First-principles data

- RuCpEt(CO)2 adsorbed on Si(100)-(2×1), with one Cl on each dimer atom, coverage 0.85 per nm², intact: r²SCAN+rVV10 (remark: not checked against measurements) adsorption energy (negative if bound) -0.50 eV
- CH3C(CH3)NH adsorbed on N-terminated ε-TaN(10-11): RPBE//rev-vdW-DF2 (remark: the same calculation in rev-vdW-DF2 missed its lab check) adsorption energy (negative if bound) -1.56 eV, formation energy (against CH4(g), NH3(g) and H2(g)) 1.92 eV
- Si(OEt)4 adsorbed on bare C54-TiSi2(001), coverage 0.64 per nm², intact: rev-vdW-DF2 (remark: not checked against measurements; the thin slab distorts; the surface is metastable, as it has a lower form) adsorption energy (negative if bound) -2.03 eV
- W(NtBu)2(NMe2)2 adsorbed on Si0.5Ge0.5(100)-(2×1), with one H on each dimer atom, coverage 0.41 per nm², intact: HSE06-D3//r²SCAN+rVV10 (remark: not checked against measurements; one random arrangement of the alloy) adsorption energy (negative if bound) -0.91 eV